crystal; symmetry; case; method; computed largest energy gap near the Fermi level [eV]; computed energy gap between occupied and unoccupied states [eV]; experimental value
Rh2O3; Pbcn; Se substituting for O (site 1 of 2), 1 in 24; r2SCAN0; 3.275; 3.275; undoped Rh2O3 (Rh2O3-I, corundum, R-3c): optical gap = 1.22 eV (indirect, weak transition near 830 nm, reflectance)